With r2SCAN meta-GGA, we obtain for Bi₂Pt₂ZrMg (space group I4̄2d) a mean atomic volume of 22.8 A^3/atom. With r2SCAN meta-GGA, we obtain for Ba12Au6Bi (space group Im-3) a mean atomic volume of 41.3 A^3/atom.